Calculated properties

| formula | system | theory | lowest Wiberg bond order from W to the ligand's phenolic O | highest Wiberg bond order from W to the ligand's phenolic O | Wiberg bond order from W to the ligand's phenolic OH | WBI(W–O$_{oxo}$) | W-OH bond order (Wiberg) |
|---|---|---|---|---|---|---|---|
| [WO(C$_{6}$H$_{4}$O$_{2}$)(C$_{6}$H$_{5}$O$_{2}$)(OH)] in aqueous solution | distorted octahedral, singlet, ligand bound by 3 phenolic O and 1 phenolic OH, protonated at coordinated phenolic O; ligand, in any protonation state: catecholate | ωB97M-V/SMD//B3LYP-D4 with no outer waters | 0.69 | 0.80 | 0.15 | 1.79 | 0.91 |